DFT results

We ran r²SCAN+rVV10 on the 5-cation-layer rutile (P42/mnm) TiO2(100) slab in vacuum (clean slab) (remark: not checked against measurements) and found that its surface stress along the cell's 2.95 Å edge (positive if tensile) is 1.99 N/m, its surface stress perpendicular to the cell's 2.95 Å edge (positive if tensile) is -1.25 N/m and its magnitude of the shear surface stress along the cell's 2.95 Å edge is 0.06 N/m.